First-principles data

## baddeleyite (ZrO$_2$), vacancy-La pair (V$_\text{O}$–La$_\text{Zr}$), charge-state-specific ground-state geometry
r2SCAN results
remark: not checked against measurements
(+/0) level relative to the valence band maximum: 3.16 eV
pressure derivative of the (+1/0) level position above the valence-band maximum: 1 meV/GPa
pressure coefficient of the (+1/0) transition level relative to the conduction band, as depth below the CBM: 0 meV/GPa

## low-cristobalite SiO$_2$(101) with 4.9 NH$_2$ per square nanometre, etch step (*O)SiF3 + HCl(g) → *OH + SiClF3(g) (HCl breaking the last Si-O back bond; once the site has reacted with 2 HF), periodic slab with a lateral area of 1.63 nm²
HSE06-D3(BJ)//r2SCAN+rVV10 with a ωB97M-V cluster correction results
remark: not checked against measurements; the surface is metastable, as it has a lower form
ΣE(isolated products) − ΣE(isolated reactants): 0.76 eV
adsorbed product complex energy with respect to the isolated reactants: 0.28 eV

## amorphous HfO2 with 6.7 OH per nm², surface O atom (bonded to Hf, and to Si of the adsorbate; accepting an H bond from O; 1.1 Å below the adsorbate-free surface's top heavy atom) beside reacted SiMeCl3 (split into CH3Cl2Si (on O) and Cl (on Hf)), coverage 0.84 per nm²
r2SCAN on r2SCAN+rVV10 geometries results
remark: one small patch, and a learned potential made the glass; other products may be lower
initial-state Bader charge of O (no core hole): -1.50 e
Bader charge of O with the core hole (hole charge included): -0.87 e

## a single Ag adatom on Cu(100) under 3% of biaxial compression
transition-state theory on PBEsol with r2SCAN+rVV10's prefactor results
remark: not checked against measurements
jump rate per path along the easiest diffusion direction at 25 °C: 450000 s⁻¹
jump rate per path along the easiest diffusion direction at 100 °C: 9.9e+06 s⁻¹
jump rate per path along the easiest diffusion direction at 250 °C: 3.4e+08 s⁻¹
jump rate per path along the easiest diffusion direction at 400 °C: 2.4e+09 s⁻¹

## gas-phase dissociative ionization e⁻ + BMe3(PMe3) → BMe2(PMe3) + CH3⁺ + 2 e⁻
PBE0-D3(BJ)//ωB97X-D3(BJ) results
remark: not checked against measurements
minimum energy thermochemically required for the reaction at 0 K: 13.47 eV

## hydroxylated α-Al$_2$O$_3$(0001) with 15.3 bridging OH per nm², reaction O-Zr(NEtMe)3* + H2O → O-Zr(NEtMe)2(OH)* + HNEtMe (co-reactant's ligand exchange; following O-H* + Zr(NEtMe)4 → O-Zr(NEtMe)3* + HNEtMe; the grafted Zr is bonded to one O and two OH of the surface), periodic cell with a 1.37 nm² cross section
r2SCAN+rVV10 results
remark: this method missed its lab check on barriers; a lower path may exist; the saddle covers only part of the step
E$_a$ (from the adsorbed state): 0.48 eV
ΔE$_{TS}$ (vs. separated reactants): -0.21 eV
reverse energy barrier from the product state before desorption: 0.57 eV

## bare Ta(110), W atom (in ClW; bonded to Cl, and to 4 Ta of the surface) of reacted WCl5 (split into ClW (on Ta) and 4 × Cl (on Ta)), coverage 0.81 per nm²
RPBE ΔSCF on r2SCAN+rVV10 geometries results
remark: not checked against measurements; other products may be lower; less sure for a transition metal in a compound
XPS chemical shift of W 4f7/2 vs. W bonded to 6 F in WF$_6$(g) (adsorbate-free surface work function added): -9.99 eV

## monoclinic (P21/c) Hf0.5Zr0.5O2 with Ba on 6.25% of the cation sites and compensating vacancies on 3.12% of the O sites, clamped to the polar phase's (001) plane at 0% biaxial strain, in its own lowest orientation, one quasi-random Hf15Zr15Ba2O62 cell
r2SCAN+rVV10 results
effective CN of O: 3.3
average bond distance of O to its bonded neighbors: 2.131 Å

## substrate-free alpha-Ga$_2$O$_3$ film (R$\bar{3}$c corundum) with (11$\bar{2}$0) orientation and 4 layers of cations, hkl relative to a 5.0 Å × 5.0 Å × 13.4 Å cell, unpassivated
r2SCAN+rVV10 results
remark: not checked against measurements
surface stress component parallel to the 5.33 Å lattice vector (positive = tensile): 1.41 N/m
surface stress component perpendicular to the 5.33 Å axis (positive in tension): 3.76 N/m

## H/Ge(110) surface, H-covered everywhere but the reaction site, reaction SiH2CH3* + H* → SiH2* + CH4(g) (elimination from an adsorbed fragment; the group's CH3 leaves with the other site's H) at two bonded surface atoms (Ge-SiH2CH3 and Ge-H), 1.36 nm² slab cell
r2SCAN+rVV10 results
remark: not checked against measurements; other bonds change too
energy barrier of the reverse surface reaction, from adsorbed products: 1.23 eV

## single niobium adatom on suspended monolayer PtS$_2$ (1T polytype) without defects, landing site, 48 atoms in the sheet supercell
r2SCAN+rVV10 results
highest occupied molecular orbital (HOMO) energy with respect to the vacuum on the atom's side of the sheet: -5.41 eV
LUMO energy relative to the vacuum level on the atom's side: -5.09 eV

## tetragonal GeO$_2$, Ge-site Ru, charge +1, spin 3/2, about D2h symmetry, nucleus: Ge with 6 O at 1.87 to 1.95 Å, 3.48 Å from the atom with the most spin, mean of 4 alike
DD-PBE0 on HSE06 geometries results
remark: the isotropic part lacks core polarization
a$_{iso}$(⁷³Ge): -0.49 MHz
uniaxial part (A∥ − A$_{iso}$)/2 of the Ge-73 hyperfine tensor: -0.12 MHz

## gaseous Zn(EtCp), name: (ethylcyclopentadienyl)zinc
binary-encounter-Bethe (BEB) theory on G0W0 levels//ωB97X-D3(BJ) results
remark: not checked against measurements
electron energy at which the ionization cross section peaks: 74 eV

## MgZn$_7$Se$_8$ [F$\bar{4}$3m], Se-site C, ordered alloy, 16e site, first shell of 3 Zn and 1 Mg atoms, mean neighbour distance 2.47 Å
DD-RSH-CAM results
d$_{min}$(C–Se), q = +2: 1.84 Å
Δr(C) from the lattice site, q = +2: 1.33 Å
d$_{min}$(C–Se), q = +1: 1.97 Å
Δr(C) from the lattice site, q = +1: 1.24 Å
d$_{min}$(C–Zn), q = 0: 2.07 Å
Δr(C) from the lattice site, q = 0: 0.15 Å

## nitrided SiO$_2$/4H-SiC(11$\bar{2}$0), N atom (bonded to 1 C at 1.56 Å and 2 Si at 1.77 to 1.80 Å; bonded to the added C; 1.1 Å into the 4H-SiC from the interface) at C on Si's site (charge 0; 2.3 Å into the 4H-SiC from the interface) in a stack
r2SCAN ΔSCF on HSE06 geometries results
remark: atoms' shifts narrowly missed their lab check; one small model of the interface
ΔBE (N 1s, same atom, with defect minus without): 0.35 eV

## ZrO$_2$ + 6.25 at.% K (cation basis), orthorhombic Pbca, antipolar, with 4.69% of O sites empty to balance the dopant charge, fully relaxed, single Zr$_{30}$K$_2$O$_{61}$ SQS
r2SCAN results
remark: not checked against measurements
short lattice constant of the pseudocubic cell: 5.040 Å
intermediate pseudocubic lattice parameter: 5.165 Å
pseudocubic long-axis length: 5.286 Å

## aqueous-phase scission of the zirconium–oxygen bond in Zr(OH)$_3$-OZr(OH)$_3$ (a molecular model for ZrO$_2$) by the HF$_2$⁻ ion, 1 supplementary explicit water, [etchant] 1 mol/L, the new group coordinating to the metal as the first step
PBE0-D3(BJ)/SMD//B3LYP-D4 results
remark: this method missed its lab check; in ωB97M-V/SMD it lies below a neighboring minimum, so is no barrier from that side; includes the metal's uptake of water; the metal may hold too few waters; with so few waters the separated reactants lie too high, so the etchant seems too reactive; forms with a further bridge, which can be much lower, were left out
ΔG‡ of TS4 (Zr–O bond scission) measured from the separated reactants at 25 °C: -53.2 kJ/mol

## Ca-Hf co-doped h-BN-like AlN (8.33% Ca, 8.33% Hf of cation sites), constrained to be planar, on a wurtzite-phase (0001) template at +3% epitaxial strain, single quasirandom Al$_{40}$Ca$_4$Hf$_4$N$_{48}$ supercell
HSE06 on r2SCAN+rVV10 geometries results
remark: not checked against measurements
energy above the wurtzite film: 180.8 meV per formula unit

## reaction Ru(CH2CHCHCH2)(PhEt)* + O* → Ru(cyclo[C(CH2CH2)CHCHCHCHCH])(CH2CHCHCH2)* + OH* on Ru(10-15) precovered with 5.9 O per nm², 1.69 nm² cell, PhEt: ethylbenzene
RPBE//rev-vdW-DF2 results
remark: the layer rearranges into a higher form than its reference, and a lower one may exist; the search may have missed a lower arrangement of the layer; the clean surface's cell may differ in width; the clean surface's value is doubtful; further bonds break past the saddle
ΔE$_{TS}$ relative to the clean surface (gas-phase reference for both): 2.56 eV

## HfZrO4 [P-1], interstitial Co, an ordered alloy
DD-RSH-CAM results
remark: a lower state may be missing; the carriers may be the host's own; a charge may not be stable; this method missed its lab check
highest stable defect charge state: 5 e

## bond scission of adsorbed CHCHCCHCCH that gives CHCCHCCHC* and H* on rhodium (100)
r2SCAN+rVV10//rev-vdW-DF2 results
remark: the same calculation in rev-vdW-DF2 missed its lab check
forward barrier E$_a$,fwd, referenced to the adsorbed reactant: 0.64 eV

## bixbyite In$_2$O$_3$, Mg-Hf pair (Mg$_\text{In}$–Hf$_\text{In}$), charge +1, spin 1/2, on the In site with 6 O at a mean 2.18 Å and the In site with 6 O at a mean 2.19 Å, about C1 symmetry, nucleus: O with 1 Mg at 2.18 Å and 2 In at 2.19 to 2.29 Å, with the most spin
HSE06 results
isotropic hyperfine interaction with the oxygen-17 nucleus: -43.4 MHz
electron–nuclear dipolar coupling constant T for ¹⁷O (A∥ = A$_{iso}$ + 2T): -117 MHz
C$_Q$(¹⁷O): -13.7 MHz
EFG asymmetry (V$_{xx}$ − V$_{yy}$)/V$_{zz}$: 0.14
Voronoi spin population of the atom: 0.783 electrons
s contribution to the site's PAW-sphere spin magnetisation: 0.011 electrons

## 1,1,1,5,5,5-hexafluoro-2,4-pentanedione (enol tautomer) adsorbed on bare Ti(0001), molecular adsorbate, areal density 0.84 nm⁻²
r2SCAN+rVV10 results
remark: the slab's magnetism is unchecked; the slab's magnetism is probably much exaggerated; at best metastable, as a reacted form is lower in r2SCAN+rVV10
change in surface work function due to the adsorbate: 0.08 eV
magnitude of the net Hirshfeld spin moment on the adsorbate: 0.23 μ_B

## Al [Fm$\bar{3}$m], randomly distributed substitutional Pd on Al sites, concentration of 2.9 per 100 host sites, no thermal vibrations, isotropic average
r2SCAN + Kubo-Greenwood on PBEsol geometries results
ρ$_0$: 5.5 μΩ·cm
concentration-normalised residual resistivity of the defects: 1.9 μΩ cm per % of sites

## zircon-type ZrSiO$_4$, Zr-site Sr
HSE06 results
remark: a further charge may be stable
highest stable defect charge state: 0.00 e
minimum stable charge state: -2 e

## aqueous cleavage of the Ge-Ge bond of GeH(GeH$_3$)(OH)-GeH$_3$ (a cluster model of germanium) by acid hydrolysis with H$_3$O⁺, 3 extra explicit H2O, [etchant] = 1 M, direct route, no adduct
LC-ωPBE-D3(BJ)/SMD//B3LYP-D4 results
remark: this method missed its lab check; probably too high, as the hydronium must stay beside the bond; ωB97M-V's barriers for Ge and SiGe are far above those from measured etch rates
Gibbs free energy of activation ΔG‡ at 25 °C for the greatest climb from the reactants or any previously reached minimum: 184.0 kJ/mol
log10(k$_{Eyring}$/s⁻¹) per bond at 25 °C with 1 mol/L etchant: -19.4

## interstitial Be in amorphous Ta$_{50}$C$_{25}$N$_{25}$, inserted into the largest voids, then relaxed, average over sites
PBEsol on r2SCAN geometries results
remark: the same calculation in r2SCAN missed its lab check; a learned potential made the glass; the glass settled further at some sites; an estimate, as the glass settled further at some sites; single hops understate the barrier to diffusion
dissolution energy at the saddle point of the lowest-barrier hop, relative to bulk Be: 0.92 eV

## BP (F-43m) with Se on 6.25% of the P sites (2.7×10²¹ cm⁻³), periodic array of neutral dopants, at the undoped r2SCAN lattice, no spin-orbit coupling
TASK on r2SCAN geometries results
remark: the same calculation in HSE06 missed its lab check
m*$_{opt}$ (undoped host, rigid bands, same electron concentration): 0.418 m₀
unscreened ħω_p (undoped host, rigid bands, same electron concentration): 2.97 eV

## intermediate in the aqueous cleavage of the Ti-N bond of Ti(OOH)(OH)2-NHTi(OH)3 (a cluster model of titanium nitride in peroxide) by HF with H3O⁺, 3 further explicit waters, etchant at 1 mol/L, its parts already together, a path on which the metal first binds the new group; at this point: with the bond whole and a new group other than water on the metal
B3LYP-D4/C-PCM results
new bond–leaving group bond angle: 92 degrees

## amorphous In-Ga-Zn oxide (In:Ga:Zn = 3:2:1), In atom (with a share of the trapped electrons; neighbours O at 2.08, 2.13 and 2.18 Å; nearest metal In at 2.95 Å; 4.0 Å from the defect) at an O vacancy holding one H (charge -1; as H on metal; the missing O was bonded to 2 In, 1 Ga and 1 Zn; nearest metals Ga at 1.9 Å, Zn at 2.1 Å, In at 2.2 Å, In at 2.4 Å and In at 3.6 Å)
r2SCAN results
remark: a learned potential made the glass; it may ionize in a larger cell; metals trap two of the electrons, and in HSE06 such forms are almost never as stable as charge +1
number of s electrons gained within the atom's sphere on introducing the defect: 0.17

## tetragonal rutile SnO$_2$, O-site S, N↑ − N↓ equivalent to 0 μB at q = +2 and 1 μB at q = +1, higher-lying local minimum at q = +2
r2SCAN results
remark: one charge is never the lowest (negative U); one vibration describes it poorly; from an extrapolated curve; such values missed their lab check
Huang–Rhys factor S for relaxation in charge state +2 from the geometry of charge state +1: 62
Huang–Rhys factor S for relaxation in charge state +1 from the geometry of charge state +2: 92

## interfacial Mg in the Rh(111)/bcc-Ta(110) coincidence-lattice supercell, areal solute density 1/0.75 nm⁻², commensurate 6:5 surface cells, θ = 19.5°, ε(Ta) = -0.4%, -2.4%
r2SCAN results
remark: this method missed its lab check; an idealized interface, with no sites tried inside the Ta; the host has moments that may be an artifact; the conductor would break within itself first
ΔW$_{sep}$ per solute atom (Rice-Wang), solute on the Rh fracture surface, negative for embrittlement: -0.52 eV
change in ideal work of separation per area, solute remaining on the Rh surface: -0.11 J/m^2